DFT results

hexagonal Gd2O3 (space group P-3m1), (11-20) surface, 3.7 Å film
functional: DFT (r2SCAN)
max. atomic spin moment m_s: 6.754 μB

Mo10W3TiTa2 (space group Pmmm)
functional: DFT (r2SCAN)
enthalpy of formation: -0.1 eV atom⁻¹

CuZnGaSe3 (space group Cm)
functional: DD-PBE0
calculated max. energy gap near E_F: 0.872 eV
calculated HOMO-LUMO energy gap ΔE_HL: 0.872 eV

GaNb4Sb2 (space group I4/mcm)
functional: GAM
remark: doubtful: it includes the strain energy of another functional's geometry
enthalpy of formation: -0.3 eV atom⁻¹

Zn3Hf3N (space group Fd-3m)
functional: optB88-vdW
remark: doubtful: it includes the strain energy of another functional's geometry
enthalpy of formation: -0.8 eV atom⁻¹

TaSe2 (space group P-6m2), P substituting for Se (site 1 of 4), 1 in 24
functional: optB88-vdW
density of electronic states g(E) within roughly 0.4 eV on either side of the Fermi level: 0.669 states/eV per atom

VCuO3(010) (space group Cm), 11.0 Å slab
functional: DFT (LDA)
remark: doubtful: it includes the strain energy of another functional's geometry
specific surface energy: 1.0 J/m²

Ga3In2As4Sb (space group I-4m2), neutral antimony antisite on the gallium site (site 2 of 2), 30-atom simulation cell, with respect to the elemental phases
functional: DFT (r2SCAN)
E_form: 2.4 eV

Ni3Pt5Si8 (space group Pm), neutral silicon-site vacancy (site 7 of 8), simulation box of 32 atoms
functional: DFT (r2SCAN)
density of electronic states g(E) within roughly 0.4 eV on either side of the Fermi level: 0.252 states/eV per atom

Zn2HgMg3S6 (space group Cm), substitutional gold on the magnesium site (site 2 of 3), 1-in-9 replacement
functional: PBEsol+D3
remark: doubtful: the moment doesn't fit the electron count, so bands are partly filled on this k-mesh
total magnetization of the cell: 0.897 μB
max. atomic spin moment m_s: 0.239 μB

LaCoIr (space group Imma)
functional: r2SCAN+rVV10
enthalpy of formation: -0.3 eV atom⁻¹

Pb5Se3Te2 (space group Immm), neutral lead-site vacancy (site 3 of 3), 30-atom simulation cell, with respect to the elemental phases
functional: MACE-MPA-0 (machine-learned potential)
E_form: 1.5 eV

W3NbSe5Te3 (space group P3m1), substitutional bromine on the selenium site (site 3 of 5), 1-in-15 replacement
functional: optB88-vdW
density of electronic states g(E) within roughly 0.4 eV on either side of the Fermi level: 0.422 states/eV per atom

Al2AgLiS4 (space group I-4)
functional: hybrid DFT (HSE06)
isotropic shear modulus μ (Hill approximation): 23.95 GPa
Hill Young's modulus E_H: 62.91 GPa
elastic stiffness coefficient c11: 78.54 GPa
elastic stiffness coefficient c12: 41.40 GPa
elastic stiffness coefficient c13: 48.11 GPa
elastic stiffness coefficient c33: 73.58 GPa

PdCeP (space group P6_3/mmc), substitutional boron on the phosphorus site, 1-in-8 replacement
functional: hybrid DFT (HSE06)
density of electronic states g(E) within roughly 0.4 eV on either side of the Fermi level: 0.180 states/eV per atom
spin polarisation of the electronic states near the Fermi level: 9.24 %
total magnetization of the cell: 7.033 μB
max. atomic spin moment m_s: 0.970 μB

InGa3N4 (space group Pmm2), neutral N vacancy (next to 2 Ga and 2 In), 32-atom cell
functional: DFT-PBEsol
remark: doubtful
total magnetization of the cell: 0.105 μB
max. atomic spin moment m_s: 0.006 μB

LaCa4Se5(100) (space group I4/mmm), 8.3 Å slab
functional: PET-OMat-S (machine-learned potential)
specific surface energy: 0.7 J/m²

HfNi2Si2 (space group I4/mmm), Sn substituting for Si, 1 in 10
functional: hybrid DFT (HSE06)
remark: doubtful: it includes the strain energy of another functional's geometry
ΔE_sub: 2.0 eV

Sb2STe2, substitutional arsenic on the tellurium site (site 1 of 4) in a sheet, 1-in-8 replacement
functional: hybrid DFT (HSE06)
remark: doubtful
WF: 5.8 eV

Rh3ScSi7 (space group R-3c), substitutional aluminum on the silicon site (9-fold site), 1-in-28 replacement
functional: PBEsol+DMFT
largest screened d-shell local moment in the paramagnetic phase: 0.035 μB
maximum instantaneous local moment of a d shell: 1.150 μB

rhombohedral chromic chloride (space group R-3), 2D sheet, 1 layer thick
functional: r2SCAN+rVV10
VBM depth below vacuum: 7.4 eV

In2La6O (space group Fm-3m), neutral indium-site vacancy, 36-atom simulation cell, with respect to the elemental phases
functional: MS1
remark: doubtful: it includes the strain energy of another functional's geometry
E_form: 3.3 eV

keatite (silicon(IV) oxide) (space group P4_32_12)
functional: hybrid DFT (HSE06)
cell parameter a: 7.497 Å
length of lattice vector c: 9.093 Å
observed: a = 7.456, c = 8.604 Å (keatite, tetragonal)

In5NAsP2Sb (space group Pm)
functional: PET-OMAD-S (machine-learned potential)
isotropic shear modulus μ (Hill approximation): 22.58 GPa
Hill Young's modulus E_H: 60.29 GPa
highest zone-center phonon frequency of the computed cell: 497.3 1/cm
energy relative to the composition-weighted average of In5NAs3Sb and In5NP3Sb in their R3m forms: 1.944 meV per atom
Poisson's ratio (Voigt–Reuss–Hill average): 0.335
empirically estimated Vickers hardness: 3.410 GPa

Al4MgCa (space group F-43m), substitutional strontium on the calcium site, 1-in-8 replacement
functional: DFT (r2SCAN)
cell parameter a: 7.836 Å
average distance from the impurity site to the 16 nearest atoms: 3.342 Å
change in cell volume per atom: 0.832 %

Sn3NiFe2 (space group Cmmm)
functional: DFT (r2SCAN)
magnetization M: 0.8 μB per atom

LiLuSTe (space group P3m1), (11-20) surface, 6.1 Å film
functional: DFT (r2SCAN)
specific surface energy: 0.7 J/m²

AlNiIrZr(110) (space group F-43m), 8.8 Å slab
functional: BEEF-vdW
remark: doubtful: it includes the strain energy of another functional's geometry
specific surface energy: 1.7 J/m²

Mo2WNb3(001) (space group Imma), 20.3 Å slab
functional: WC
WF: 4.3 eV

Al4GaIn3Sb7As (space group Pm)
functional: DFT-PBEsol
volume per atom: 30 Å³/atom

U2MoWB8 (space group Amm2)
functional: DFT (LDA)
remark: doubtful
magnetization M: 0.0 μB per atom

PtTiO4 (space group I4_1md)
functional: DFT (r2SCAN)
cell parameter a: 6.497 Å
length of lattice vector c: 6.086 Å
density ρ: 7.936 g/cm³
average distance from each atom to its closest neighbor: 1.947 Å
mean bond length at the O site for 3-fold coordination: 1.981 Å